{"formula": "Cd2STe", "sg": "R-3m", "xc": "DFT-LDA", "DOS near EF (about ±0.2 eV) [states/eV per atom]": 0.297}
{"formula": "AlCu₂Si", "sg": "Fm3̄m, #225", "xc": "r²SCAN+rVV10", "remark": "doubtful", "DOS near EF (about ±0.2 eV) [states/eV per atom]": 0.453, "average band velocity magnitude at EF [10⁵ m/s]": 9.448}
{"formula": "GaMnGe", "sg": "P4/nmm, #129", "case": "-3.6% biaxial strain in the (100) plane", "xc": "DFT (PBEsol)", "DOS near EF (about ±0.2 eV) [states/eV per atom]": 0.592, "spin polarisation near the Fermi level [%]": -58.84, "maximum spin magnetic moment on a single atom [Bohr magnetons]": 1.600, "E(ε) − E(0) [meV per atom]": 26.35, "mean in-plane stress σ∥ (positive = tensile) [GPa]": -9.384, "experiment": "unstrained GaMnGe (Cu2Sb type, P4/nmm): ordered moment = 1.66 μB (for Mn, M(I) site)"}
{"formula": "InScMg₂", "sg": "P4/mmm, #123", "xc": "r2SCAN meta-GGA", "DOS near EF (about ±0.2 eV) [states/eV per atom]": 0.531, "average band velocity magnitude at EF [10⁵ m/s]": 5.916}